First-principles data

Within DFT-HSE06, La8O8Te3Se [#123] is found to have an optical dielectric constant of 5.73, an index of refraction of 2.39, a birefringence δ of 0.179, a reflectance R (hν < Eg) of 0.169 and an electronic polarizability of 64.3 Å³ per formula unit.